HISS gives cubic LaFeO3 (space group Pm-3m) (remark: doubtful: it includes the strain energy of another functional's geometry) an energy relative to the P4/mbm structure of 46.15 meV/atom.